Simulation summary

Q: What does r²SCAN+rVV10 give for ZrO₂ (111) (Fm3̄m) (distorted by relaxation) deposited on WN (0001) (P6̄m2) (remark: it rests on a soft mode; an idealized interface; this method failed its lab check)?
A: The inverse interface capacitance 1/C_i (ions relaxed) is -0.4 m²/F and the relaxed-ion EOT penalty is -0.1 angstrom.